| formula | space group | case | theory | result |
|---|---|---|---|---|
| calcite CaCO3 | R-3c | -0.8% biaxial strain in the (0001) plane | r²SCAN | electron effective mass 1.83 m_e |
| AlGaNAs | Cm | Cm-ordered, unlike-pair fraction 56% | r²SCAN | density 4.738 g/cm³; mean distance to the nearest neighbour 2.076 Å; lattice constant a 12.31 Å; lattice constant b 7.074 Å; lattice constant c 6.325 Å; β of the conventional cell 109.1 ° |
| Zr5Te2Se2 | C2/m | +2% biaxial strain in the (100) plane, other dimensions held | LDA | mean distance to the nearest neighbour 2.788 Å; shortest distance from Se to its first shell of neighbours 2.722 Å; longest distance from Se to its first shell of neighbours 2.832 Å |
| In2Ga3AsN4 | P1 | under uniaxial strain of +1.6% in the [001] direction | r²SCAN | electron effective mass 0.06 m_e |
| IrRh2Co9 | P-62m | +0.75% (0001) biaxial strain | PBE | volume 12.1 Å³/atom |
| MgZn4S5 | R3m | +1.5% (0001) biaxial strain | PBE | strain normal to the (0001) plane -0.902 % |
| VWC | Pmn21 | under uniaxial strain of +0.8% in the [100] direction | RPBE | calculated band gap 0.00 eV |
| Cd2HfTiO6 | R3 | +1% (0001) biaxial strain | PBEsol | energy relative to the unstrained cell 2.402 meV/atom; mean in-plane stress, positive in tension 3.370 GPa |